Computed values

RhPt2Zn4 (I4/mmm), neutral zinc vacancy (VZn), 28-atom supercell; PBEsol; density of states within about 0.4 eV of the Fermi level 0.296 states/eV per atom
Ti3Rh3Pt3CuPd2 (P-1); PET-OMat-S (machine-learned potential); bulk modulus 209 GPa
TaPt2Si3 (Pmc2_1); PBEsol (remark: without LO-TO splitting); highest zone-center phonon frequency 428 cm⁻¹
MnCoPtGa (F-43m); HSE06; calculated band gap 0.00 eV
TaNbSi2P2 (P4mm), neutral phosphorus vacancy (VP) (next to 1 Nb, 4 P and 4 Ta), 24-atom supercell; HSE06; density of states within about 0.4 eV of the Fermi level 0.194 states/eV per atom
NaO2Cl (C2/c), selenium substitutional on chlorine (SeCl), 1 out of 6; optB88-vdW; net spin moment of the cell 1 μB; largest spin moment on one atom 0.486 μB
LaRh6Sn4 (P-6m2), antimony substitutional on tin (SbSn) (9-fold site), 1 out of 12; MS-B86bl (remark: doubtful: it includes the strain energy of another functional's geometry); substitution energy -0.46 eV
SrCa2Mg2Ga2 (R-3m); PET-OMat-S (machine-learned potential); lowest optical phonon at the zone centre (negative if imaginary) 69.09 cm⁻¹
V3W3Mo (P-1), (1 0 0) face, thickness t = 9.2 Å; HSE06 (remark: doubtful: it includes the strain energy of another functional's geometry); surface energy 3.65 J/m²
MgCd4ZnTe6 (P3m1), thallium substitutional on cadmium (TlCd) (site 3 of 4), 1 out of 12; PBEsol (remark: doubtful); net spin moment of the cell 0.333 μB; largest spin moment on one atom 0.056 μB
TaSnSe2 (P63/mmc), (11-20) surface, 8.5 Å film; HSE06 (remark: doubtful); density of states within about 0.2 eV of the Fermi level 0.264 states/eV per atom
cubic perovskite SrFeO3 (Pm-3m), scandium substitutional on iron (ScFe), 1 out of 7; r2SCAN (remark: doubtful); spin polarisation near the Fermi level 39.29 %
AlVO4 (P2/c), magnesium substitutional on aluminum (Mg_Al), 1 out of 4; HSE06; lattice constant a 4.361 Å; lattice constant b 5.419 Å; lattice constant c 4.745 Å; mean distance from the doped site to its 6 nearest neighbours 2.048 Å; change in volume per atom 3.593 %
Z phase (NbCrN); LAK; density of states within about 0.4 eV of the Fermi level 0.365 states/eV per atom
RbTlS5 (Cm), Te substituting for S (site 3 of 3), 1 in 20; HSE06; lattice constant a 11.12 Å; lattice constant b 8.984 Å; lattice constant c 4.713 Å; mean distance from the doped site to its 2 nearest neighbours 2.395 Å; change in volume per atom 2.099 %
SnSi7C2Ge6 (Imm2), neutral tin-on-silicon antisite defect (SnSi) (next to 2 C and 2 Ge), 32-atom supercell; PBEsol; density of states within about 0.4 eV of the Fermi level 0.227 states/eV per atom
Li2TlMnBr6 (P-1), (1 0 0) face, thickness t = 20.8 Å; r2SCAN; mean distance to the nearest neighbour 2.584 Å; distance between the film's outermost nuclei 19.98 Å; shortest distance between two atoms 2.425 Å
Ni3InN (Pm-3m), Sc substituting for In, 1 in 8; r2SCAN; substitution energy -0.94 eV
InAl3P3As (Pm); PBEsol; bulk modulus 78 GPa
CoPd2Ni9 (P4/mmm); PBEsol; density of states within about 0.4 eV of the Fermi level 1.423 states/eV per atom; spin polarisation near the Fermi level -63.56 %; largest spin moment on one atom 1.831 μB
NbMo2Se4Te2, bismuth substitutional on molybdenum (BiMo) (next to 6 Se) in a sheet, 1 out of 6; AM05; density of states within about 0.4 eV of the Fermi level 0.543 states/eV per atom
BiInO3 (Pnma), (0 0 1) face, thickness t = 5.6 Å; r2SCAN; ionization potential 5.66 eV
Mg4SnSb (P4/mmm); PBEsol; density of states within about 0.2 eV of the Fermi level 0.427 states/eV per atom
AgCu8Sn3 (C2), neutral Cu vacancy (site 3 of 5), 48-atom cell; r2SCAN; density of states within about 0.4 eV of the Fermi level 0.255 states/eV per atom
CaPb4S5 (Immm), neutral calcium-on-lead antisite defect (CaPb) (site 2 of 2), 30-atom supercell; r2SCAN; mean outward shift of the defect site's first shell of neighbours -0.087 Å; largest shift of a host atom 0.107 Å
Rh3CuZn2 (Cmmm); WC (remark: doubtful: it includes the strain energy of another functional's geometry); formation energy -0.20 eV per atom
Pb2Cd6Se4Te3S (Fmm2); r2SCAN (remark: doubtful: the cell and its end members may not have kept one structure); energy of mixing from PbCd3Se2Te2 and PbCd3Se2S2 in the Pmm2 structure -3.602 meV/atom
Sc5Co4Ga (P4/mmm); HSE06 (remark: doubtful: it includes the strain energy of another functional's geometry); formation energy -0.50 eV per atom
MgRh4ZnGa2 (P4/mmm), neutral gallium vacancy (VGa) (site 2 of 2), relative to the pure elements, supercell of 32 atoms; PBEsol; formation energy 4.45 eV
Hg (P63/mmc), (10-11) surface, 10.0 Å film; PBEsol; surface energy 0.28 J/m²
MoPt9Cu2 (P4/mmm); r2SCAN; lattice constant a 3.887 Å; lattice constant c 11.66 Å
La2Sn2O7 (Fd-3m), titanium substitutional on lanthanum (TiLa), 1 out of 8; HISS; calculated gap between filled and empty levels 3.484 eV; net spin moment of the cell 1 μB; largest spin moment on one atom 0.766 μB